{"compound": "an isolated pair of neutral Zr and Tc atoms", "system": "lowest electronic state found, head-on collision, by centre-of-mass energy", "method": "scalar-relativistic LDA", "remark": "not checked against measurements", "internuclear separation at closest approach for E = 1000 eV [angstrom]": 0.664, "internuclear separation at closest approach for E = 3000 eV [angstrom]": 0.4721}
{"compound": "NH2NH(ad) → NHNH(ad) + H(ad) on β-Mo2N(001) (Mo/N-terminated)", "method": "RPBE//rev-vdW-DF2", "activation energy from the adsorbed reactant [eV]": 0.88}
{"compound": "gas-phase dissociative ionization e⁻ + Ta(O)Me3 → TaMe3⁺ + O + 2 e⁻", "method": "r2SCAN-D4//ωB97X-D3(BJ)", "remark": "not checked against measurements", "0 K thermochemical threshold energy [eV]": 14.80}
{"compound": "Li and Hf co-doped wurtzite GaN (12.5% and 25% of cation sites, respectively)", "system": "fully relaxed, single Ga30Hf12Li6N48 SQS", "method": "r2SCAN+rVV10", "mean Z* of N normal to the c axis [e]": -2.72, "average Born effective charge of N along the c axis [e]": -2.98}
{"compound": "gaseous Mg(NCO)2", "system": "name: bis(isocyanato)magnesium", "method": "binary-encounter-Bethe (BEB) theory on Hartree-Fock orbitals with an ωB97M-V threshold", "remark": "not checked against measurements", "total cross section for ionization by electron impact at 12 eV [Å²]": 0.423, "total cross section for ionization by electron impact at 15 eV [Å²]": 1.46, "total cross section for ionization by electron impact at 20 eV [Å²]": 3.30, "total cross section for ionization by electron impact at 30 eV [Å²]": 6.67, "total cross section for ionization by electron impact at 50 eV [Å²]": 9.75, "total cross section for ionization by electron impact at 70 eV [Å²]": 10.7}
{"compound": "Rh", "system": "Ge–vacancy pair, lowest-energy structure on the migration pathway", "method": "DFT (r2SCAN)", "remark": "the same calculation in PBEsol missed its lab check", "relaxation volume [Å3]": -4.5}
{"compound": "gaseous OsO4⁻", "system": "doublet, anion of: osmium tetroxide", "method": "ωB97X-D3(BJ)", "zero-point energy correction [eV]": 0.321, "lowest harmonic vibrational frequency [cm^-1]": 239, "maximum harmonic vibrational wavenumber [cm^-1]": 999}
{"compound": "gaseous GaH2F", "system": "name: fluorodihydridogallium", "method": "CCSD(T)//ωB97X-D3(BJ)", "vertical ionization energy [eV]": 11.90}
{"compound": "In-Zn-O in the amorphous phase (In:Zn at. ratio 1:2)", "system": "In atom (neighbours O at 2.14, 2.16, 2.17, 2.18, 2.24 and 2.31 Å; nearest metal Zn at 3.04 Å; 4.23 Å from the defect) at interstitial H (charge 0; as H on metal; nearest metals Zn at 1.7 Å, In at 2.1 Å, In at 2.5 Å, Zn at 2.9 Å and Zn at 3.0 Å)", "method": "DFT (r2SCAN)", "remark": "a learned potential made the glass; the structure isn't a minimum in HSE06; this form is never the stable one in HSE06", "l = 0 component of the spin population in the atom's PAW augmentation sphere [electrons]": -0.002, "l = 1 projected spin population in the atom's PAW augmentation sphere [electrons]": 0.000, "net spin of d character in the atom's projector augmented-wave sphere [electrons]": 0.001}
{"compound": "single gas-phase pair of neutral Rh and Ag atoms", "system": "for the lowest-energy unrestricted determinant found", "method": "scalar-relativistic MP2", "remark": "unlike r2SCAN's", "net number of unpaired spins at a separation of 1.2 Å": 0.00}
{"compound": "a-WO3 surface (4.1 OH nm⁻²) representing the native oxide of tungsten", "system": "reaction O-H* + MoO2Cl2 → O-MoO2Cl* + HCl at a full inhibitor layer of acetic acid (bound by AcOH + OH* → C2H3O2* + H2O; 3.4 per nm²), less one molecule per cell,, surface cell area 1.46 nm²", "method": "optB88-vdW//r2SCAN+rVV10", "remark": "not checked against measurements; one patch of a glass that a learned potential made", "apparent activation energy relative to the separated reactants [eV]": 0.03, "transition-state energy relative to the adsorbed state [eV]": 0.87, "TS energy on the inhibited surface relative to that on the uninhibited surface, each at its best site [eV]": 0.30, "energy of the adsorbed products relative to the separated reactants [eV]": -0.25}
{"compound": "amorphous InGaZnO4 with 6.9 OH per nm²", "system": "O atom (in HOZn; bonded to H and Zn, and to Zn of the surface) of the adsorbed product of the step O-ZnEt* + H2O → O-Zn(OH)* + C2H6 (earlier: ZnEt2 binds at O-H and loses Et as C2H6), coverage 0.86 per nm²", "method": "PBEsol ΔSCF on r2SCAN+rVV10 geometries", "remark": "not checked against measurements; one small patch, and a learned potential made the glass; the surface is metastable, as it has a lower form; the product may have lower forms", "O 1s CLS relative to O coordinated to 2 H in an isolated H2O molecule [eV]": -3.17}